CaLa5In2 [I4/mmm] was studied in r2SCAN (remark: the magnetic order is undecided), where its net spin moment equals 0.00 Bohr magnetons per atom.